Simulation summary

r²SCAN+rVV10+SOC gives titanium occupying one molybdenum site in a single layer of 2H-MoS₂ in vacuum with both in-plane lattice constants reduced by 2% (remark: such values missed their lab check) a transition level above valence band (+1/0) of -0.24 eV, a transition level below conduction band (+1/0) of 2.16 eV, a transition level relative to the vacuum level (+1/0) of -6.27 eV, a transition level above valence band (0/-1) of 0.65 eV, a transition level below conduction band (0/-1) of 1.27 eV and a transition level relative to the vacuum level (0/-1) of -5.38 eV.
hybrid DFT (HSE06) gives a Te dopant on an O site (TeO) in cubic In₂O₃ (μ_tot(q = +6) = 0 μB, μ_tot(q = +5) = 1 μB, q = +6 in a metastable atomic configuration) (remark: it has rearranged away from the named sites; a lower state was found; one charge is never the lowest (negative U); an unsure charge correction; one vibration describes it poorly; the host also self-traps holes; such barriers missed their lab check, and real ones can be far lower) a classical capture barrier from the configuration-coordinate curves (hole capture at charge +5) of 0.03 eV.
LAK on r²SCAN geometries gives a Zn atom (neighbours O at 1.90, 1.93 and 2.01 Å; nearest metal Ga at 3.18 Å; 2.15 Å from the defect) at an O vacancy holding one H (charge 0; as H on metal; the missing O was bonded to 1 In, 1 Ga and 1 Zn; nearest metals Ga at 1.8 Å, Zn at 2.2 Å, In at 2.5 Å, Zn at 3.2 Å and Ga at 3.2 Å) in a-In–Ga–Zn–O with cation ratio In:Ga:Zn = 1:2:1 (remark: not checked against measurements; a learned potential made the glass; the isotropic part lacks core polarization; this form is never the stable one in HSE06) an isotropic ⁶⁷Zn hyperfine coupling of 28.8 MHz, a principal ⁶⁷Zn hyperfine value (smallest in size) of 23.9 MHz, a principal ⁶⁷Zn hyperfine value (middle in size) of 26.7 MHz and a principal ⁶⁷Zn hyperfine value (largest in size) of 36.0 MHz.
HSE06 on r²SCAN+rVV10 geometries gives P21/c Hf₀.₅Zr₀.₅O₂ with 9.38% of the cations replaced by Al and 9.38% by V (no applied stress, one SQS realization with cell contents Hf₁₃Zr₁₃Al₃V₃O₆₄) (remark: not checked against measurements) a calculated band gap (counting any defect levels) of 3.48 eV.
harmonic transition-state theory on r²SCAN+rVV10//rev-vdW-DF2 gives the reaction SiH2Cl2* → SiHCl2* + H* on Si-terminated tetragonal WSi2(112) precovered with 6.4 Br per nm² (1.24 nm² cell) (remark: the same calculation in rev-vdW-DF2 missed its lab check on clean surfaces' barriers; the surface itself rearranges; an adsorbed state may be short-lived; the layer has a lower arrangement that the search missed; the barrier may be too high, as the path starts above the reactants' lowest state; the layer rearranges into a higher form than its reference, and a lower one may exist) a log10 of the forward rate constant in s⁻¹ (200 °C) of -6.5, a log10 of the forward rate constant in s⁻¹ (300 °C) of -3.3 and a log10 of the forward rate constant in s⁻¹ (400 °C) of -1.0.
LDA on r²SCAN+rVV10 geometries gives an orthorhombic (Pca2_1) Hf₀.₅Zr₀.₅O₂(111) ferroelectric capacitor with Ru(0001) electrodes at zero bias (film of 6 cation layers, cation-ordered alloy, lattice-matched hcp Ru, sharp interfaces and one domain, cubic fluorite as the P = 0 reference, first metal plane of the top electrode made of Nb, P down, away from the top interface) (remark: not checked against measurements) a shift of the top interface's electron barrier from the unmodified interface's of -0.76 eV.
DFT (r2SCAN) predicts that an In atom (bonded to 5 O; 3.28 Å from the defect) at an O vacancy holding two H (charge +2; as one H on metal and a hydroxyl; the missing O was bonded to 2 Ga; nearest metals Ga at 1.8 Å, Ga at 2.0 Å, Ga at 2.7 Å, In at 3.3 Å and In at 3.5 Å) in a-In-Ga-O (cation ratio In:Ga = 1:2) (remark: such values missed their lab check, which had only other elements; a learned potential made the glass) has a quadrupole coupling C_Q of ¹¹⁵In of 263 MHz and a field-gradient asymmetry η of 0.72.
PW6B95-D3(BJ)//ωB97X-D3(BJ) gives the reactant complex of the gas-phase protolysis Nb((CH3)3CN)(N(CH3)2)3 + H2O2 → Nb((CH3)3CN)(N(CH3)2)2(OOH) + HN(CH3)2 (singlet state) (remark: not checked against measurements) an enthalpy at 298 K relative to the separated reactants of -31.5 kJ/mol.
harmonic transition-state theory on RPBE//rev-vdW-DF2 gives the reaction Ru(CH3)Cp(CO)2* → Ru(CH2)Cp(CO)2* + H* on Ru(0001) precovered with 1.9 (Cp) per nm² (surface cell area 1.59 nm²) (remark: may be too fast, as any rise to the separated fragments isn't counted; the reactant is unbound in this method, so this means little) a log10 of the forward rate constant in s⁻¹ (200 °C) of 7.7, a log10 of the forward rate constant in s⁻¹ (300 °C) of 8.6 and a log10 of the forward rate constant in s⁻¹ (400 °C) of 9.2.
r²SCAN+rVV10//rev-vdW-DF2 predicts that gaseous CdC13H31NP2Se2 in the saturated vapor over solid Cd2(C12H28NP2Se2)2(Me)2 (C12H28NP2Se2 has SMILES CC(C)P(=[Se])(N=P([Se-])(C(C)C)C(C)C)C(C)C) (1 formula unit per primitive cell of the P1̄ molecular crystal) (remark: the same calculation in rev-vdW-DF2 missed its lab check on differences between like compounds; melting and decomposition are ignored) has a mole fraction (at the temperature where the vapor pressure is 1 Torr) of 1.
RPBE on rescaled r²SCAN geometries predicts that a freestanding 0.94 nm thick membrane with (112) surface orientation, made of Al₃Hf (I4/mmm) (Al3Ti-type (D0₂₂), slab of 4 atomic layers) (remark: not checked against measurements) has an excess energy over the bulk crystal (0 K) of 0.320 eV/atom and an excess energy per nominal surface area (0 K) of 1.38 J/m².
DFT (r2SCAN) gives Co at the coincidence interface of Ir(111) with N-terminated WC-type TaN(0001) (most stable interstitial site, one solute atom per 1.02 nm², matched at 16:13 surface cells, rotated by 13.9°, TaN strained by 2.7% and 2.7%) (remark: not checked against measurements; an idealized interface, with no sites tried inside the TaN) a segregation energy from a substitutional site in bulk Ir (negative if bound) of -0.58 eV.
HSEsol predicts that an Al–Ga defect pair (AlGe–GaGe) in rutile GeO₂ (P4₂/mnm) (minimum-energy configuration at every charge state) (remark: the supercell may bias an open shell's anisotropy; not checked against measurements) has a lowest principal value of the elastic dipole (positive if it expands the crystal) (charge -1, Fermi level at the valence band top) of 2.0 eV, a middle principal value of the elastic dipole (positive if it expands the crystal) (charge -1, Fermi level at the valence band top) of 6.0 eV and a highest principal value of the elastic dipole (positive if it expands the crystal) (charge -1, Fermi level at the valence band top) of 7.6 eV.
LC-ωPBE-D3(BJ)/SMD//B3LYP-D4 predicts that aqueous hydrolysis of the B-N bond in the boron nitride cluster model B(OH)₂-NHBH₂ (3 additional explicit water molecules, pure water, associative mechanism) (remark: this method missed its lab check; a structure keeps a stray imaginary mode) has a Gibbs energy of the first intermediate relative to the separated reactants (adduct, 25 °C) of 41.0 kJ/mol.
rev-vdW-DF2 predicts that Co(acac)3 adsorbed on Si-terminated CoSi2(111) precovered with 4.0 I per nm² (1.49 nm² cell, acac: acetylacetonate) (remark: this method missed its lab check on clean surfaces; it binds differently on the clean surface) has a change in adsorption energy from the clean surface (positive if weaker) of -0.08 eV.
r²SCAN+rVV10 gives Sn on S's site in galena (PbS) (Fm-3m) a distance from the Sn atom to its nearest neighbour, S (charge +4) of 2.56 Å, a displacement of the Sn atom from the lattice site (charge +4) of 2.11 Å, a distance from the Sn atom to its nearest neighbour, Pb (charge -1) of 2.97 Å, a displacement of the Sn atom from the lattice site (charge -1) of 0.00 Å, a distance from the Sn atom to its nearest neighbour, Pb (charge -2) of 2.96 Å and a displacement of the Sn atom from the lattice site (charge -2) of 0.01 Å.